DFT results

Calculations on rhombohedral yttrium oxyfluoride (space group R-3m, rhombohedral) with r2SCAN+rVV10 (remark: or more) yield an electron mass in the heaviest direction of 50 mₑ and a hole mass in the heaviest direction of 50 mₑ.